DFT results

When interstitial N next to interstitial N in 4H-SiC in P63mc (4H polytype, charge -1, spin 1/2, about C1 symmetry, nucleus: C with 4 Si at 1.83 to 1.96 Å, 2.3 Å from the atom with the most spin) is calculated with r2SCAN on HSE06 geometries (remark: this charge is never the stable one; in a test radical the isotropic part was over 25% off the all-electron value), the isotropic ¹³C hyperfine coupling a is 82.0 MHz and the axial ¹³C hyperfine coupling b (A∥ = a + 2b) is 11.8 MHz.